Simulation summary

gas-phase reaction Ge(OH)4 → Ge(OH)3 + OH
functional: ωB97M(2)//PBE0-D3(BJ)
remark: not checked against measurements
bond strength as the dissociation enthalpy at T = 298 K: 445.3 kJ/mol